Calculated properties

DFT (PBEsol) run on α-cristobalite SiO2(101) with 4.9 single silanols per nm², band of the Si-O stretch of OH bonded to Si (mixed with the motion of the slab's own bonds; 3 modes per cell) at the reacting site before the step O-HfBr3* + H2O → O-HfBr2(OH)* + HBr (earlier: HfBr4 binds at O-H and loses Br as HBr), 1.6 nm² cell finished: mean bond distance of the stretching bonds = 1.633 Å